Crystal, Symmetry, Method, Remark, Result
ZnHg4STe4, Imm2, DFT-PBEsol, -, Hill-averaged shear modulus GH 15.00 GPa; E_Hill 40.63 GPa; ν (Hill average) 0.354; longitudinal sound velocity vl (polycrystalline) 2.969 km s⁻¹; transverse sound velocity vt of the polycrystalline aggregate 1.411 km s⁻¹; Debye temperature from elastic constants 150.3 K
monoclinic K2AuCoO4, Pm, DFT-PBEsol, -, Hill-averaged shear modulus GH 16.31 GPa; E_Hill 42.47 GPa; ω_max(Γ) of the simulation cell 663.3 cm-1; highest spin magnetic moment among all atomic sites 1.454 μB; ν (Hill average) 0.302; longitudinal sound velocity vl (polycrystalline) 3.576 km s⁻¹
trigonal Sn3Ge8Pb, P3m1, MACE-MPA-0 (machine-learned potential), -, Hill-averaged shear modulus GH 24.76 GPa; E_Hill 64.44 GPa; C11 86.58 GPa; C12 41.41 GPa; C13 30.95 GPa; C33 106.9 GPa
RbHgInBr6, P312, PET-OMat-S+D3(BJ) (machine-learned potential), -, Hill-averaged shear modulus GH 3.50 GPa; E_Hill 9.69 GPa; C11 29.93 GPa; C12 18.62 GPa; C13 10.96 GPa; C33 10.78 GPa
trigonal HfZrVN3, P3m1, PET-OMat-S (machine-learned potential), not the ground state, Hill-averaged shear modulus GH 131.6 GPa; E_Hill 332.2 GPa; C11 384.4 GPa; C12 139.7 GPa; C13 165.3 GPa; C33 384.6 GPa
monoclinic Ba2Cu2HfSe3S2, C2/m, DFT-PBEsol, -, "Hill-averaged shear modulus GH 28.60 GPa; E_Hill 73.37 GPa; ω_max(Γ) of the simulation cell 293.4 cm-1; E_mix (ref. Ba2Cu2HfS5 and Ba2Cu2HfSe5, both C2/m) 5.447 meV/atom; ν (Hill average) 0.283; longitudinal sound velocity vl (polycrystalline) 3.841 km s⁻¹"
hexagonal Re7Os, P-6m2, PET-OMAD-S (machine-learned potential), -, Hill-averaged shear modulus GH 139.9 GPa; E_Hill 368.8 GPa; ω_max(Γ) of the simulation cell 189.4 cm-1; mixing energy relative to Re and Os in the P63/mmc structure -17.49 meV/atom; ν (Hill average) 0.318; longitudinal sound velocity vl (polycrystalline) 4.943 km s⁻¹
scheelite scandium vanadate, -, PET-OMAD-S (machine-learned potential), -, Hill-averaged shear modulus GH 46.87 GPa; E_Hill 128.7 GPa; C11 294.2 GPa; C12 139.6 GPa; C13 107.1 GPa; C33 234.4 GPa